We ran hybrid DFT (HSE06) on InKIBr₂ (space group P1, no. 1) and found that its formation energy is -1.2 eV/atom.
When Si-site Bi (BiSi) in magnesium orthosilicate (space group P3̄m1, no. 164) (1 of 6 replaced) is calculated with DFT (r2SCAN), the lattice parameter a is 5.970 Å, the length of lattice vector c is 4.907 Å, the average distance from the dopant site to its 4 nearest neighbors is 2.097 Å and the volume change per atom is 3.802 %.
We ran r²SCAN+D3(BJ) on a 2D form of CoMn₂O₆ (space group P3̄1m, no. 162) (number of layers: 1) and found that its VBM depth below vacuum is 8.5 eV.
When InAg₃Au(112̄0) (space group R3m, no. 160) (film 10.4 angstroms in thickness) is calculated with DFT (PBEsol), the near-Fermi-level density of states (DOS, window half-width ≈ 0.2 eV) is 0.374 states/eV per atom.